Compound; Space group; Case; Theory; Remark; Ionization energy [eV]
Zn2STe; P3m1; (11-20) surface, 4.0 Å film; PBEsol; -; 5.89
AgCaAs(112̄0); P6₃/mmc, No. 194; film thickness 4.4 Å; PBE+D3(BJ); -; 3.73
SnMgAs₂; -; thin film exposing the (112̄0) face, ~9 Å thick, indexed on the ordered crystal's axes; PBE+D3(BJ); -; 5.08
ordered SnSe₀.₅S₁.₅; P3̄m1, No. 164; two-dimensional (2D) nanosheet, 3 ML; LDA; -; 6.58
Zr₃Se₂S₄; P1̄, No. 2; two-dimensional (2D) nanosheet, 2 ML; r2SCAN+D3(BJ); -; 6.45
AlScY₂O₆(112̄0); P6̄m2, No. 187; film thickness 7.0 Å; WC; -; 5.00
2H-SiC; P63mc; (10-10) surface, 5.3 Å film, hydrogen-capped; PBE+D3; -; 5.10
Ga2SeS; -; neutral S vacancy in a sheet, 36-atom cell; PBE; doubtful; 5.65